First-principles data

| crystal | space group | system | functional | remark | result |
|---|---|---|---|---|---|
| CaAu4In2 | I4/mmm, #139 | -3% equibiaxial strain in (100), other strain components zero | TASK | - | density of states within about 0.2 eV of the Fermi energy 0.241 states/eV per atom |
| PtTi4Al5 | P4/m | -1.2% uniaxial strain along [001] | r2SCAN-L | - | density of states within about 0.2 eV of the Fermi energy 0.600 states/eV per atom; energy relative to the unstrained structure 0.630 meV atom⁻¹; applied uniaxial stress (σ > 0 for tension) -0.710 GPa |
| ScRh4In3 | R-3m, #166 | strained +4.5% in shear between [1-100] and [0001] | HSE06 | doubtful: the average over energy may be far from the value at the Fermi level itself, and can even change the other way | density of states within about 0.2 eV of the Fermi energy 0.328 states/eV per atom |
| BaLaPd2P2 | P-3m1, #164 | (0001) in-plane biaxial strain of -3.6% | HSE06 | - | density of states within about 0.2 eV of the Fermi energy 0.191 states/eV per atom |
| W4V3 | R-3m, #166 | - | HSE06 | - | density of states within about 0.2 eV of the Fermi energy 0.633 states/eV per atom |
| T′-phase La2CuO4 | - | - | mBEEF | - | density of states within about 0.2 eV of the Fermi energy 0.107 states/eV per atom |
| CaNi3Si2 | P6/mmm, #191 | (10-10) in-plane biaxial strain of -2% | OFR2 | - | density of states within about 0.2 eV of the Fermi energy 0.598 states/eV per atom |
| Al4Ru5 | I4/mmm, #139 | - | mBEEF | doubtful | density of states within about 0.2 eV of the Fermi energy 0.688 states/eV per atom |